According to PBEsol, WRh2 [Immm] (lattice parameters set to WCo2 values) has a minimum optical phonon frequency ω_min at the Γ point (imaginary modes negative) of 178.3 cm-1.